DFT results

TaNbMo₂B₄ (space group No. 38)
functional: r2SCAN
imaginary part of the interband dielectric function at 0.5 eV: 35
imaginary part of the interband dielectric function at 0.75 eV: 38
imaginary part of the interband dielectric function at 1 eV: 33
imaginary part of the interband dielectric function at 1.25 eV: 26
imaginary part of the interband dielectric function at 1.5 eV: 28
imaginary part of the interband dielectric function at 2 eV: 18

Li₅PSe₄F₂ (space group No. 38)
functional: r²SCAN with spin–orbit coupling
valence-band spin splitting: 7 meV
α (VB spin splitting): 0.14 eV Å
conduction band spin-splitting energy: 0.00 meV
linear spin-splitting coefficient of the conduction band: 0.13 eV Å

TlInZrCl6 (space group P-31c)
functional: r²SCAN+rVV10
average volume per atom: 31 Å3/atom

Ca4RhCuZn2 (space group P-6m2)
functional: r²SCAN+rVV10
imaginary part of the interband dielectric function at 3 eV: 4.5
imaginary part of the interband dielectric function at 5 eV: 2.6

C₁₅H₁₆N₂S (space group No. 2)
functional: r²SCAN+rVV10
E(VB) − E(VB−1): 0.00 eV

Ni₂FeGe (space group No. 123)
functional: r2SCAN
Re(ε) at 633 nm: -7.0
imaginary dielectric function ε2(633 nm): 37

Sc4Ga5Si2 (space group P2/m)
functional: r2SCAN
volume-specific absorption cross-section σ_abs/V of a small sphere in H₂O (400–700 nm): 13 μm²/μm³
volume-specific absorption cross-section σ_abs/V of a small sphere in H₂O (700–1350 nm): 5.8 μm²/μm³

LiGdSe₂ (space group No. 166), 155Gd Mössbauer resonance
functional: r2SCAN
Gd IS (vs. SmPd₃ source): 0.51 mm/s
quadrupolar coupling constant at the Gd nucleus: 0.66 mm/s
Vzz at the Gd nucleus: 1.50 ×10²¹ V/m²
ηQ(Gd): 0.02